bond cleavage in cyclo[C(CC)CCCHCHCH]* yielding cyclo[CCCCHCHCH]* and C2* on the Ru(10$\bar{1}$5) slab
functional: r2SCAN+rVV10//rev-vdW-DF2
remark: the same calculation in rev-vdW-DF2 missed its lab check
barrier height from the adsorbed reactant to the transition state: 1.47 eV

the reaction MoOBr* → MoBr* + O* on Mo(111)
functional: RPBE//rev-vdW-DF2
barrier height from the adsorbed reactant to the transition state: 0.72 eV